{"compound": "pristine monoclinic HfO2(-111)", "system": "surface O atom (bonded to 2 Hf, and to C of the adsorbate; level with the adsorbate-free surface's top heavy atom) beside intact adsorbed EtCOOH, coverage 0.76 per nm²", "method": "r²SCAN ΔSCF on r²SCAN+rVV10 geometries", "remark": "its lab check passed, but had no case like this; at best metastable, as a reacted form is lower; a bond of the surface opens", "O 1s BE (vs. E_vac of the adsorbate-free surface, one-point calibration to experiment) [eV]": 536.79, "binding energy offset of the oxygen 1s photoemission peak from the substrate's own peak [eV]": 1.31, "ΔBE_initial(O 1s) vs. substrate peak [eV]": 0.68, "core-hole screening contribution to the O 1s BE shift relative to the substrate signal [eV]": 0.63}
{"compound": "a-SiO2 (4.1 OH/nm²)", "system": "surface O atom (bonded to Si, and to Si of the adsorbate; 0.4 Å below the adsorbate-free surface's top heavy atom) beside the adsorbed product of the step O-SiHMe(OEt)* + H2O → O-SiHMe(OH)* + EtOH (earlier: SiHMe(OEt)2 binds at O-H and loses OEt as EtOH), coverage 0.69 per nm²", "method": "PBEsol ΔSCF on r²SCAN+rVV10 geometries", "remark": "its lab check passed, but had no case like this; one small patch, and a learned potential made the glass; the surface is metastable, as it has a lower form; the product may have lower forms", "O 1s BE (vs. E_vac of the adsorbate-free surface, one-point calibration to experiment) [eV]": 537.94, "binding energy offset of the oxygen 1s photoemission peak from the substrate's own peak [eV]": -0.22}